Computed values

r2SCAN run on Al6Sc5Zr (No. 71) finished: unscreened plasma energy of free electrons = 2.87 eV, least unscreened plasma energy over polarisations = 2.51 eV, lowest plasmon = 14.86 eV, plasmonic quality −ε1/ε2 at 633 nm = 0.00, sunlight absorbed by an opaque piece = 43 %, daylight through a 10 nm film = 17 %
r2SCAN+rVV10 shifted to the HSE06 gap run on AcCa2Se4Tl (No. 10) finished: refractive index at long wavelengths = 2.48, electronic permittivity = 6.17, refractive index at 589 nm = 2.67, birefringence at long wavelengths = 0.052, birefringence at 589 nm = 0.070, onset of direct absorption at 1 per μm = 2.95 eV
r2SCAN run on La10Si5Zn (No. 42) finished: nearest neighbours (Si–Si) = 2.52 Å, nearest neighbours (Zn–Si) = 2.59 Å, nearest neighbours (La–Si) = 3.14 Å, nearest neighbours (La–Zn) = 3.19 Å
r2SCAN run on Ge4Ru4Sr3 (No. 217) finished: volume = 20.8 Å³ per atom
r2SCAN run on Bi2Cu2O2SSe (No. 99) finished: electron effective mass = 0.36 electron masses
r2SCAN+rVV10 shifted to the HSE06 gap run on C13H16O3Si (No. 9) finished: refractive index at 589 nm (at 3° from c) = 1.63, refractive index at 589 nm (along b) = 1.80, refractive index at 589 nm (nearly perpendicular to the bc plane) = 1.91
r2SCAN run on HfIn3Rh4 (No. 139) finished: absorption of a small sphere in water (400 to 700 nm) = 13 μm²/μm³, absorption of a small sphere in water (700 to 1350 nm) = 5.3 μm²/μm³
r2SCAN run on SrPd9Pt3 (C2/m) finished: absorption of a small sphere in water (400 to 700 nm) = 17 μm²/μm³, absorption of a small sphere in water (700 to 1350 nm) = 3.7 μm²/μm³
r2SCAN+rVV10 run on SbSmTe (No. 129) finished: unscreened plasma energy of free electrons = 4.23 eV, least unscreened plasma energy over polarisations = 1.06 eV, lowest plasmon = 16.08 eV, sunlight absorbed by an opaque piece = 52 %, daylight through a 10 nm film = 52 %, width of hyperbolic range = 0.49 eV
r2SCAN+rVV10 run on AsLa3Sb (No. 62) finished: states at Fermi level with spin-orbit coupling = 0.42 per eV per atom
r2SCAN+U+rVV10 run on Cl5Mn2Tl (No. 63) finished: electron effective mass = 4.40 electron masses
r2SCAN+U+rVV10 shifted to the HSE06 gap run on Br6Mg2Mn (No. 162) finished: refractive index at 589 nm (across c) = 1.91, refractive index at 589 nm (along c) = 1.88
r2SCAN run on Li2ReF6 (P42/mnm) finished: nearest neighbours (Re–F) = 1.96 Å, nearest neighbours (Li–F) = 1.99 Å
r2SCAN run on AgO6SnTe (No. 15) finished: electron density of states mass = 6.6 m_e, effective density of conduction states at 300 K = 4.2e+20 per cm³, distance to the next conduction band of its spin = 1.74 eV, hole mass = 1.6 m_e, hole density of states mass = 3.3 m_e, effective density of valence states at 300 K = 1.5e+20 per cm³
r2SCAN with spin–orbit coupling run on BiO3Y (No. 161) finished: valence spin splitting = 0.00 meV, conduction spin splitting = 310 meV, conduction spin splitting coefficient α = 1.2 eV Å
HSE06 run on AlAuSe2 (No. 121) finished: calculated band gap = 2.81 eV
r2SCAN+U+rVV10 run on CdCl6Mn2 (No. 162) finished: hole mass (in the ab plane) = 3.7 m_e
r2SCAN run on CrCuSe3Sr (No. 11) finished: electron effective mass = 2.40 electron masses
r2SCAN run on B2CoFe5Sc2 (No. 127) finished: field gradient Vzz (Sc) = -1.53 ×10²¹ V/m², field gradient's asymmetry (Sc) = 0.01, quadrupole coupling size (Sc) = 8.15 MHz, highest NQR line (Sc) = 1.75 MHz, field gradient Vzz (Co) = -0.63 ×10²¹ V/m², field gradient's asymmetry (Co) = 0.00
r2SCAN run on O6Pd2Ru (No. 136), 99Ru nuclear gamma resonance (NGR) spectrum finished: isomer shift against Ru metal (Ru) = -0.10 mm/s, quadrupole coupling (Ru) = 0.77 mm/s, field gradient Vzz (Ru) = 9.93 ×10²¹ V/m², field gradient's asymmetry (Ru) = 0.88
r2SCAN run on Al15Ga4Zn (No. 123) finished: volume = 16.0 Å³ per atom
r2SCAN run on Ge3Hf3Ni2 (No. 63) finished: electrons per atom (filled shells, Ge 4p) = 3.1, band centre from the Fermi level (filled shells, Ge 4p) = -3.80 eV
r2SCAN run on Al2BPd8 (No. 12) finished: formation energy = -0.48 eV per atom
r2SCAN run on double perovskite Ba2NaO6Re finished: elastic constant (C11) = 171 GPa, elastic constant (C12) = 55.3 GPa, elastic constant (C44) = 50.8 GPa
r2SCAN+rVV10 run on Sr6Rh2NI3 (C2/m) finished: nearest neighbours (Sr–N) = 2.67 Å, nearest neighbours (Sr–Rh) = 2.93 Å, nearest neighbours (Sr–I) = 3.41 Å
r2SCAN run on YMn6Sn6 (Y166) (No. 191) finished: bulk modulus = 58 GPa
r2SCAN run on Mo2TaW (No. 44) finished: permittivity at 633 nm (ε1) = -0.47, permittivity at 633 nm (ε2) = 25
r2SCAN+rVV10 run on LiTlPaSe3 (P21/m) finished: energy above hull = 38 meV/atom, cohesive energy = 4.43 eV/atom, density = 6.62 g/cm³, formation energy with spin-orbit coupling = -1.242 eV/atom
r2SCAN shifted to the HSE06 gap run on PbFePtO6 (P-3) finished: calculated onset above band gap = 0.41 eV, onset of direct absorption at 10 per μm = 1.59 eV, direct absorption at 589 nm = 46 per μm, efficiency of an ideal solar cell 0.5 μm thick by direct absorption = 20.5 %
r2SCAN run on Ca3Ni2 (No. 148) finished: mean Bader basin volume (Ca) = 17.3 Å³, mean Bader basin volume (Ni) = 35.0 Å³
r2SCAN+rVV10 run on AlInTe3 (No. 9) finished: shear modulus = 15.7 GPa, Young's modulus = 39.2 GPa, Poisson ratio = 0.25, density = 5.13 g/cm³, hydrostatic bulk modulus = 26.0 GPa, universal anisotropy index = 1.3
r2SCAN run on Ce4S12Si3 (No. 161) finished: hole mass (along c) = 16 m_e